Calculated properties

* monoclinic (P21/c) ZrO2 with Ta on 6.25% of the cation sites and N on 3.12% of the anion sites, stress-free, one quasi-random Zr30Ta2O62N2 cell: LDA (remark: not checked against measurements) shortest pseudocubic lattice parameter 5.079 Å, intermediate pseudocubic lattice constant 5.165 Å, longest cell edge in the pseudocubic setting 5.246 Å
* Sc-doped polar orthorhombic ZrO2 (Pca2₁) with Sc on 6.25% of cation sites and charge-compensating vacancies on 1.56% of O sites, in-plane lattice fixed to the polar phase's (111) plane at -3% biaxial strain, most stable orientation of this phase, one Zr30Sc2O63 special quasirandom structure: r2SCAN (remark: not checked against measurements) shortest pseudocubic lattice parameter 5.027 Å, intermediate pseudocubic lattice constant 5.063 Å, longest cell edge in the pseudocubic setting 5.205 Å
* Ca-doped monoclinic Hf0.5Zr0.5O2 (P21/c) with Ca on 3.12% of cation sites and charge-compensating vacancies on 1.56% of O sites, in-plane lattice fixed to the polar phase's (111) plane at +2% biaxial strain, most stable orientation of this phase, one Zr16Hf15CaO63 special quasirandom structure: r2SCAN+rVV10 (remark: not checked against measurements) shortest pseudocubic lattice parameter 4.964 Å, intermediate pseudocubic lattice constant 5.125 Å, longest cell edge in the pseudocubic setting 5.327 Å
* tetragonal P42/nmc phase of HfO2 with Al (3.12% of cation sites) and Sc (3.12% of cation sites), charge-balanced by vacancies on 1.56% of the O sublattice, unstressed, disorder represented by a single Hf30AlScO63 quasirandom cell: r2SCAN (remark: not checked against measurements; the tetragonal cell is distorted, and is tetragonal only on average) shortest pseudocubic lattice parameter 5.063 Å, intermediate pseudocubic lattice constant 5.087 Å, longest cell edge in the pseudocubic setting 5.189 Å
* antipolar orthorhombic (Pbca) Hf0.25Zr0.75O2 with Ge on 6.25% of the cation sites, stress-free, one quasi-random Zr23Hf7Ge2O64 cell: r2SCAN (remark: not checked against measurements) shortest pseudocubic lattice parameter 5.029 Å, intermediate pseudocubic lattice constant 5.074 Å, longest cell edge in the pseudocubic setting 5.228 Å
* monoclinic (P21/c) HfO2 with Y on 12.5% of the cation sites, Ge on 6.25% of the cation sites and compensating vacancies on 3.12% of the O sites, stress-free, one quasi-random Hf26Y4Ge2O62 cell: r2SCAN (remark: not checked against measurements) shortest pseudocubic lattice parameter 5.168 Å, intermediate pseudocubic lattice constant 5.174 Å, longest cell edge in the pseudocubic setting 5.313 Å
* (Ca, Nb) co-doped monoclinic Hf0.5Zr0.5O2 (P21/c) with 6.25% Ca and 12.5% Nb on the cation sites, unstressed, disorder represented by a single Hf13Zr13Nb4Ca2O64 quasirandom cell: r2SCAN+rVV10 (remark: not checked against measurements) shortest pseudocubic lattice parameter 5.106 Å, intermediate pseudocubic lattice constant 5.207 Å, longest cell edge in the pseudocubic setting 5.266 Å
* La-doped polar orthorhombic Hf0.5Zr0.5O2 (Pca2₁) with La on 6.25% of cation sites and charge-compensating vacancies on 1.56% of O sites, in-plane lattice fixed to the polar phase's (001) plane at +1% biaxial strain, most stable orientation of this phase, one Hf15Zr15La2O63 special quasirandom structure: LDA (remark: not checked against measurements) shortest pseudocubic lattice parameter 4.996 Å, intermediate pseudocubic lattice constant 5.072 Å, longest cell edge in the pseudocubic setting 5.277 Å
* m-HfO2 (space group P21/c) with substitutional Gd at 6.25% and Ti at 3.12% of cation sites plus charge-compensating vacancies at 1.56% of O sites, unstressed, disorder represented by a single Hf29Gd2TiO63 quasirandom cell: r2SCAN+rVV10 (remark: not checked against measurements) shortest pseudocubic lattice parameter 5.123 Å, intermediate pseudocubic lattice constant 5.193 Å, longest cell edge in the pseudocubic setting 5.272 Å
* polar orthorhombic (Pca21) Hf0.5Zr0.5O2 with Gd on 6.25% of the cation sites and compensating vacancies on 1.56% of the O sites, clamped to the polar phase's (001) plane at +1% biaxial strain, in its own lowest orientation, one quasi-random Hf15Zr15Gd2O63 cell: PBEsol (remark: not checked against measurements) shortest pseudocubic lattice parameter 5.028 Å, intermediate pseudocubic lattice constant 5.103 Å, longest cell edge in the pseudocubic setting 5.312 Å
* tetragonal (P42/nmc) phase of ZrO2 doped with La on 18.8% of cation sites, with 4.69% of the O sites vacant for charge compensation, unstressed, disorder represented by a single Zr26La6O61 quasirandom cell: PBEsol (remark: not checked against measurements; the tetragonal cell is distorted, and is tetragonal only on average; nearer to cubic than to tetragonal) shortest pseudocubic lattice parameter 5.183 Å, intermediate pseudocubic lattice constant 5.193 Å, longest cell edge in the pseudocubic setting 5.213 Å
* monoclinic (P21/c) ZrO2 with Sc on 18.8% of the cation sites and compensating vacancies on 4.69% of the O sites, stress-free, one quasi-random Zr26Sc6O61 cell: HSE06 (remark: not checked against measurements) shortest pseudocubic lattice parameter 5.163 Å, intermediate pseudocubic lattice constant 5.176 Å, longest cell edge in the pseudocubic setting 5.297 Å
* Pbca ZrO2 with 6.25% Sn cation-site substitution and 1.56% uncompensated O-site vacancies, unstressed, disorder represented by a single Zr30Sn2O63 quasirandom cell: r2SCAN+rVV10 (remark: not checked against measurements) shortest pseudocubic lattice parameter 5.021 Å, intermediate pseudocubic lattice constant 5.095 Å, longest cell edge in the pseudocubic setting 5.264 Å
* Pb-doped monoclinic HfO2 (P21/c) with Pb on 6.25% of cation sites and charge-compensating vacancies on 3.12% of O sites, unstressed, disorder represented by a single Hf30Pb2O62 quasirandom cell: r2SCAN+rVV10 (remark: not checked against measurements) shortest pseudocubic lattice parameter 5.097 Å, intermediate pseudocubic lattice constant 5.176 Å, longest cell edge in the pseudocubic setting 5.302 Å
* P21/c-phase ZrO2 with 3.12% of the cation sites taken by Nb and 1.56% of the anion sites taken by N, unstressed, disorder represented by a single Zr31NbO63N quasirandom cell: PBEsol (remark: not checked against measurements) shortest pseudocubic lattice parameter 5.123 Å, intermediate pseudocubic lattice constant 5.203 Å, longest cell edge in the pseudocubic setting 5.297 Å
* Ti-doped antipolar orthorhombic Pbca HfO2 with 6.25% of the cation sites occupied by Ti, in-plane lattice fixed to the polar phase's (001) plane at +3% biaxial strain, most stable orientation of this phase, one Hf30Ti2O64 special quasirandom structure: LDA (remark: not checked against measurements) shortest pseudocubic lattice parameter 4.810 Å, intermediate pseudocubic lattice constant 5.107 Å, longest cell edge in the pseudocubic setting 5.325 Å
* Ti-doped m-ZrO2 (P21/c), 6.25 cat% Ti, in-plane lattice fixed to the polar phase's (001) plane at -1% biaxial strain, most stable orientation of this phase, one Zr30Ti2O64 special quasirandom structure: PBEsol (remark: not checked against measurements) shortest pseudocubic lattice parameter 4.980 Å, intermediate pseudocubic lattice constant 5.196 Å, longest cell edge in the pseudocubic setting 5.307 Å
* antipolar orthorhombic (Pbca) HfO2 with Al on 6.25% of the cation sites and compensating vacancies on 1.56% of the O sites, clamped to the polar phase's (001) plane at +1% biaxial strain, in its own lowest orientation, one quasi-random Hf30Al2O63 cell: r2SCAN+rVV10 (remark: not checked against measurements) shortest pseudocubic lattice parameter 4.937 Å, intermediate pseudocubic lattice constant 5.048 Å, longest cell edge in the pseudocubic setting 5.275 Å
* monoclinic (P21/c) ZrO2 with La on 6.25% of the cation sites and compensating vacancies on 1.56% of the O sites, clamped to the polar phase's (001) plane at -1% biaxial strain, in its own lowest orientation, one quasi-random Zr30La2O63 cell: r2SCAN (remark: not checked against measurements) shortest pseudocubic lattice parameter 5.048 Å, intermediate pseudocubic lattice constant 5.264 Å, longest cell edge in the pseudocubic setting 5.368 Å
* non-polar orthorhombic (Pbcn) HfO2 with Ba on 3.12% of the cation sites and compensating vacancies on 1.56% of the O sites, stress-free, one quasi-random Hf31BaO63 cell: PBEsol (remark: not checked against measurements) shortest pseudocubic lattice parameter 4.927 Å, intermediate pseudocubic lattice constant 5.215 Å, longest cell edge in the pseudocubic setting 5.700 Å
* Te-doped Pbcn Hf0.5Zr0.5O2 (6.25 cat.% Te), unstressed, disorder represented by a single Hf15Zr15Te2O64 quasirandom cell: r2SCAN (remark: not checked against measurements) shortest pseudocubic lattice parameter 4.977 Å, intermediate pseudocubic lattice constant 5.242 Å, longest cell edge in the pseudocubic setting 5.727 Å
* tetragonal (P42/nmc) Hf0.5Zr0.5O2 with La on 3.12% of the cation sites, Gd on 3.12% of the cation sites and compensating vacancies on 1.56% of the O sites, stress-free, one quasi-random Hf15Zr15LaGdO63 cell: HSE06 (remark: not checked against measurements; the tetragonal cell is distorted, and is tetragonal only on average) shortest pseudocubic lattice parameter 5.111 Å, intermediate pseudocubic lattice constant 5.114 Å, longest cell edge in the pseudocubic setting 5.203 Å
* tetragonal (P42/nmc) phase of Hf0.75Zr0.25O2 doped with La on 6.25% of cation sites, with 1.56% of the O sites vacant for charge compensation, unstressed, disorder represented by a single Hf23Zr7La2O63 quasirandom cell: HSE06 (remark: not checked against measurements; the tetragonal cell is distorted, and is tetragonal only on average) shortest pseudocubic lattice parameter 5.119 Å, intermediate pseudocubic lattice constant 5.125 Å, longest cell edge in the pseudocubic setting 5.193 Å
* monoclinic (P21/c) HfO2 with Sc on 12.5% of the cation sites and compensating vacancies on 3.12% of the O sites, clamped to the polar phase's (001) plane at +2% biaxial strain, in its own lowest orientation, one quasi-random Hf28Sc4O62 cell: LDA (remark: not checked against measurements) shortest pseudocubic lattice parameter 5.077 Å, intermediate pseudocubic lattice constant 5.086 Å, longest cell edge in the pseudocubic setting 5.257 Å